{"compound": "CsCl-type LaHg", "space_group": "Pm3̄m", "system": "(110) surface, 5.5 Å film", "method": "PBEsol", "average DOS within approximately ±0.2 eV of the Fermi level [states/eV per atom]": 1.446}
{"compound": "FePtNi₂", "space_group": "Pmmm", "system": "(110) surface, 8.5 Å film", "method": "r2SCAN", "average DOS within approximately ±0.2 eV of the Fermi level [states/eV per atom]": 0.885, "spin polarisation in the vicinity of the Fermi level [%]": -60.95, "maximum spin magnetic moment on a single atom [Bohr magnetons]": 3.297}
{"compound": "CoNiGeSi", "system": "(001) film, about 9 Å thick (on the ordered crystal's own axes), with Ir for the outermost Co", "method": "PBEsol", "average DOS within approximately ±0.2 eV of the Fermi level [states/eV per atom]": 0.338}
{"compound": "CrNbC₂", "system": "(112̄0) thin film, about 7 Å thick (on the ordered crystal's own axes), with Zr for the outermost Cr", "method": "r2SCAN", "remark": "doubtful", "average DOS within approximately ±0.2 eV of the Fermi level [states/eV per atom]": 0.487}
{"compound": "AgAl", "space_group": "P6̄m2", "system": "(112̄0) surface, 4.4 Å film", "method": "WC", "remark": "doubtful", "average DOS within approximately ±0.2 eV of the Fermi level [states/eV per atom]": 0.507}
{"compound": "TaRuNiAl", "space_group": "P4mm", "system": "(110) surface, 8.6 Å film", "method": "PBE", "average DOS within approximately ±0.2 eV of the Fermi level [states/eV per atom]": 0.757}
{"compound": "Au", "system": "(001) thin film, about 12 Å thick", "method": "PBE", "average DOS within approximately ±0.2 eV of the Fermi level [states/eV per atom]": 0.291}
{"compound": "beta-ZrSi", "space_group": "Cmcm", "system": "(110) surface, 14.0 Å film", "method": "PBEsol", "average DOS within approximately ±0.2 eV of the Fermi level [states/eV per atom]": 0.629}
{"compound": "TaGa₂Al", "system": "(100) thin film, about 8 Å thick", "method": "PBEsol", "average DOS within approximately ±0.2 eV of the Fermi level [states/eV per atom]": 0.494}
{"compound": "Ca2N", "space_group": "R-3m", "system": "(11-20) surface, 10.7 Å film", "method": "PBEsol", "average DOS within approximately ±0.2 eV of the Fermi level [states/eV per atom]": 0.362}
{"compound": "alpha-MoGe₂", "system": "(100) surface, 9.5 Å film", "method": "r2SCAN", "average DOS within approximately ±0.2 eV of the Fermi level [states/eV per atom]": 0.524}
{"compound": "CoPtGeSi", "space_group": "Pmn2₁", "method": "PW91", "average DOS within approximately ±0.2 eV of the Fermi level [states/eV per atom]": 0.231}
{"compound": "VMoH", "space_group": "Cm", "system": "(010) surface, 7.9 Å film", "method": "r2SCAN", "average DOS within approximately ±0.2 eV of the Fermi level [states/eV per atom]": 0.587}
{"compound": "TaNbC2", "space_group": "P-6m2", "system": "(11-20) surface, 6.0 Å film", "method": "PBEsol", "average DOS within approximately ±0.2 eV of the Fermi level [states/eV per atom]": 0.445}
{"compound": "NiAl₃", "space_group": "R3̄m", "system": "(112̄0) surface, 4.3 Å film", "method": "PBEsol", "average DOS within approximately ±0.2 eV of the Fermi level [states/eV per atom]": 0.670}
{"compound": "ordered Zr₀.₅Ti₀.₅Si", "space_group": "Pmn2₁", "method": "PBE", "average DOS within approximately ±0.2 eV of the Fermi level [states/eV per atom]": 0.292}